mTASK run on trigonal Ga2AlPAs2 (P3m1), under 3 GPa finished: hole mass (harmonic mean over directions) = 0.231 m_e
r²SCAN run on trigonal SrTiV2O8 (P-3m1), +2.4% (11-20) biaxial strain (remark: doubtful) finished: hole mass (harmonic mean over directions) = 2.090 m_e
vdW-DF2 run on C2H6Se2 (P212121) finished: hole mass (harmonic mean over directions) = 2.507 m_e
TASK run on NaVBr6 (F-43m) (remark: doubtful) finished: hole mass (harmonic mean over directions) = 1.312 m_e